DFT results

Ni₆SiS₂ (I4mm, No. 107)
functional: HSE
calculated Eg: 0.0 eV

YNaRbCsCl₆ (F4̄3m, No. 216)
functional: DFT-LDA
ΘD (elastic): 227.5 K

Ni₈Ru (I4/mmm, No. 139), neutral antisite Ru on the Ni sublattice (Ru(Ni)) (next to 11 Ni and 1 Ru), 27 atoms per supercell
functional: SCAN+rVV10
density of states within about 0.4 eV of the Fermi energy: 0.961 states/eV per atom
electron spin polarization in an energy window around EF: -42.61 %
highest spin magnetic moment among all atomic sites: 1.595 μ_B

Al₆Ni₃Co₂Ru (Pmm2, No. 25), neutral Ni-site vacancy (V(Ni)) (next to 8 Al, 5 Ni and 1 Ru), 24 atoms per supercell
functional: r²SCAN
density of states within about 0.4 eV of the Fermi energy: 0.351 states/eV per atom
electron spin polarization in an energy window around EF: 12.20 %